With HSE06, we obtain for the Al-vacancy pair (Al_Ga–V_Ga) in wurtzite GaN (space group P63mc, #186) (charge 0, spin 3/2, about Cs symmetry, nucleus: Ga with 4 N at 1.92 to 1.96 Å, 1.92 Å from the atom with the most spin, mean of 2 alike, the lower in isotropic coupling's size of 2 such) (remark: the isotropic part lacks core polarization) an isotropic hf interaction constant a of ⁶⁹Ga of -30.7 MHz and a Ga-69 dipolar hyperfine constant A_dip (A∥ = A_iso + 2A_dip) of -0.35 MHz.